First-principles data

Within DFT (r2SCAN), Ga₄NAs₃ (space group Amm2, No. 38) is found to have a lattice constant a of 3.814 Å, a b lattice parameter of 7.641 Å and a lattice parameter c of 10.77 Å.
TiCuAl₅ (space group R3m, No. 160) was studied in DFT (r2SCAN), where its lattice constant a equals 2.812 Å and its lattice parameter c equals 47.34 Å.
Mg2La3Ag (space group P4/mmm) was studied in DFT (r2SCAN), where its lattice constant a equals 3.943 Å, its lattice parameter c equals 11.62 Å, its density equals 5.270 g/cm³, its ⟨d_NN⟩ equals 3.366 Å and its minimum atomic pair distance r_min equals 3.329 Å.
Within DFT (r2SCAN), Pt on the Ta site (PtTa) in cubic perovskite KTO (on 1 of 7 sublattice sites) is found to have a lattice constant a of 3.985 Å, an average nearest-neighbor distance at the 6-coordinate dopant site of 1.991 Å and an atomic volume change ΔΩ/Ω_0 of -0.791 %.
TaW2Mo3C3 (space group Cm) was studied in DFT (PBEsol), where its lattice constant a equals 10.71 Å, its b lattice parameter equals 3.047 Å and its lattice parameter c equals 7.061 Å.
Within DFT (r2SCAN), O substituting for B in Pd5Cu5B2 (space group F-43m) (1 in 4) is found to have a lattice constant a of 10.55 Å, an average nearest-neighbor distance at the 6-coordinate dopant site of 2.273 Å and an atomic volume change ΔΩ/Ω_0 of 1.046 %.
Within DFT (r2SCAN), Pb on the Al site (PbAl) in PdAl₂ (space group Fm-3m, No. 225) (12.5% Pb substitution) is found to have a lattice constant a of 6.007 Å, an average nearest-neighbor distance at the 4-coordinate dopant site of 2.714 Å and an atomic volume change ΔΩ/Ω_0 of 5.392 %.
Within DFT (r2SCAN), Sc substituting for Ta in TaNb2W5 (space group I4/mmm) (1 in 4) is found to have a lattice constant a of 4.546 Å, a lattice parameter c of 12.84 Å, an average nearest-neighbor distance at the 8-coordinate dopant site of 2.799 Å and an atomic volume change ΔΩ/Ω_0 of 0.267 %.
CaPtSi (space group P2₁3, No. 198) was studied in DFT (r2SCAN), where its lattice constant a equals 6.344 Å, its density equals 6.847 g/cm³, its ⟨d_NN⟩ equals 2.598 Å and its minimum atomic pair distance r_min equals 2.311 Å. Experiment gives it a = 6.32 Å (LaIrSi type).
Ni on the Co site (NiCo) in UCo₂Ge₂ (space group I4/mmm, No. 139) (on 1 of 10 sublattice sites) was studied in DFT (PBEsol), where its lattice constant a equals 3.959 Å, its lattice parameter c equals 9.673 Å, its average nearest-neighbor distance at the 4-coordinate dopant site equals 2.320 Å and its atomic volume change ΔΩ/Ω_0 equals 0.242 %.
Ti₃CrN₄ (space group Pmmm, No. 47) was studied in DFT (r2SCAN), where its lattice constant a equals 2.989 Å, its b lattice parameter equals 4.212 Å and its lattice parameter c equals 5.937 Å.
Within DFT (r2SCAN), In2Al3As4Sb (space group I-4m2) is found to have a lattice constant a of 4.200 Å and a lattice parameter c of 29.78 Å.